ordered In0.5Al0.5Cl3 [C2], (001)-plane biaxial strain: +0.5% / r2SCAN+D3(BJ) / cell volume per atom 24.7 Å³ per atom